Computed values

rev-vdW-DF2 run on H2O2* → OOH* + H* on Rh(111) precovered with 6.0 Cl/nm², surface cell area 1.01 nm² (remark: this method missed its lab check on clean surfaces' barriers; an adsorbed state may be short-lived) finished: forward activation barrier from the adsorbed reactant = 0.71 eV, Ea of the reverse step, with the products adsorbed apart as the reference = 0.35 eV